* MgCN2 (space group R-3m): Boltzmann equation in r2SCAN wave-like tunneling fraction of the lattice thermal conductivity at 300 K from the Boltzmann transport equation with r2SCAN 1.05 %, κ_L anisotropy (max/min) at 300 K from the r²SCAN phonon BTE 1.17, κ_lat along the lowest-conductivity axis (T = 300 K, BTE, r²SCAN) 22.89 W m-1 K-1, mean fractional phonon linewidth at T = 300 K from r²SCAN Boltzmann transport calculations 1.11 %, κ_l,avg at T = 300 K (r²SCAN) 24.19 W m-1 K-1
* pseudobrookite ferric titanate: r2SCAN+U largest atom-resolved magnetic moment 3.90 μ_B, saturation magnetisation μ_0M_s 0.00 T, energy gain of the FM state over the most stable alternative spin configuration -116 meV per magnetic atom
* monoclinic AgSbCl₄ (space group No. 15): r2SCAN+rVV10 D_calc 3.94 g cm⁻³, E_hull (compound itself excluded from the hull) 43 meV/atom, cohesive energy 2.76 eV/atom
* monoclinic Hf₂NiAs (space group No. 11): r2SCAN+rVV10 incompressibility 167 GPa
* rhombohedral La₂ZnNiO₆ (space group No. 148): HSE theoretical minimum direct band gap 2.66 eV
* orthorhombic Ho₃AlS₆ (space group No. 36), (021)-oriented surface: r2SCAN+rVV10 surface energy 0.83 J m-2
* orthorhombic Sr₃MgGeN₄ (space group No. 52), (001)-oriented surface: r²SCAN ionization potential (IP) 2.60 eV
* warwickite MgGaO(BO₃): G0W0 with spin-orbit coupling theoretical electronic band gap 6.54 eV
* orthorhombic HfCoSi (space group No. 62): r2SCAN+DMFT at 600 K with a fixed double counting relative resistivity variation (assumed scattering rate 1/τ → 0.1/τ) 82 %
* Sr5Si7 (space group Cmcm), no spin: r2SCAN+rVV10 D_calc 3.53 g cm⁻³, cohesive energy 4.11 eV/atom, N(E_F) 0.484 per eV per atom
* Y3VO6 (space group Cmc21): r2SCAN+U cell volume per atom 13.4 Å³/atom
* tetragonal K₂MgGeTe₄ (space group No. 121): r2SCAN+rVV10 max. principal κ_L (300 K, BTE, r2SCAN) 2.12 W m-1 K-1
* monoclinic HfSnSi₄O₁₂ (space group No. 15): HSE theoretical minimum direct band gap 5.79 eV
* gamma-calcium orthogermanate: PBE0 magnetic moment per atom 0.00 μB per atom
* orthorhombic Na₃CuTe₂ (space group No. 62): r2SCAN+rVV10 cell volume per atom 26.5 Å³/atom
* tetragonal Mn₄RuGa₅ (space group No. 83), (310)-oriented surface: r²SCAN work function 4.28 eV
* orthorhombic ScAlN₂ (space group No. 33): HSE cell volume per atom 12.1 Å³/atom
* Y2Cu2In (space group P4/mbm): r²SCAN modulus of rigidity 33 GPa, modulus of elasticity in tension 87 GPa
* rhombohedral Nd₅Th₃P₈ (space group No. 166): r2SCAN+rVV10 cell volume per atom 25.4 Å³/atom
* orthorhombic In₈SiO₁₄ (space group No. 26): r²SCAN formation energy -1.78 eV/atom
* rhombohedral LaReN₃ (space group No. 167): optB86b-vdW cell volume per atom 12.2 Å³/atom
* hexagonal HfZr₇ (space group No. 187): r²SCAN D_calc 7.27 g cm⁻³, E_hull (compound itself excluded from the hull) 24 meV/atom, cohesive energy 5.76 eV/atom, N(E_F) 0.74 per eV per atom
* BeZnSi2As4 (space group I-4): r2SCANh theoretical minimum direct band gap 1.88 eV, theoretical electronic band gap E_g with SOC included 1.77 eV, D_calc 4.45 g cm⁻³, E_hull (compound itself excluded from the hull) 11 meV/atom
* orthorhombic Ti₄ZnN₂ (space group No. 63): phonons alone in r2SCAN, at 300 K electronic mean free path ℓ at T = 300 K calculated with r²SCAN 7.1 nm
* ZrPtSn (space group F-43m): r²SCAN D_calc 10.37 g cm⁻³, E_hull (compound itself excluded from the hull) -267 meV/atom, cohesive energy 6.03 eV/atom
* Ta5W4 (space group I4/mmm): r2SCAN+rVV10 second-highest principal plasma energy divided by the highest 0.78, solar absorptance of a flat surface 37 %, visible light transmittance of a film 10 nm thick 22 %, −Re(ε)/Im(ε) at a wavelength of 1064 nm 0.82, spectral reflectance at 1064 nm 77 %, variation of reflectance R with polarisation at 1064 nm 0 points
* rhombohedral BaSn₃O₄ (space group No. 160), (0001)-oriented surface: r²SCAN surface energy 0.23 J m-2
* cubic CaCu₆O₈ (space group No. 225): r2SCAN+U largest atom-resolved magnetic moment 0.50 μ_B, saturation magnetisation μ_0M_s 0.24 T, magnitude of the spin polarisation of the Fermi-level density of states 100 %, energy gain of the FM state over the most stable alternative spin configuration 5 meV per magnetic atom
* monoclinic LaCdGa (space group No. 12): r²SCAN magnetic moment per atom 0.00 μB per atom
* tetragonal Pr₂BiO₂ (space group No. 139): r²SCAN formation energy -2.78 eV/atom
* rhombohedral La₂Zn₁₅Al₂ (space group No. 166): r²SCAN λ⟨ω²⟩ (r2SCAN, with any SOC correction) 79 meV², α²F-weighted log-average phonon energy from r2SCAN, including any correction for SOC 15.0 meV
* tetragonal TbB₂C₂ (space group No. 127), (101)-oriented surface: r²SCAN surface energy 1.94 J m-2